DFT results

| Crystal | Symmetry | Case | Theory | Remark | Lattice part of the thermal conductivity at 300 K with 1 × 10²¹ defects per cm³ [W/mK] |
|---|---|---|---|---|---|
| 4H-SiC | P63mc | In on C's site, 4H polytype, hexagonal (h) C site, charge +1, 2 unpaired electrons, no free-carrier scattering, averaged over directions | r2SCAN + T-matrix and Boltzmann transport | this method missed its lab check on dopants that give free carriers; the defect's scattering is probably a little low; leaves out scattering by the defect's spin or reorientation; rough, as it's largely extrapolated to long waves | 37.4 |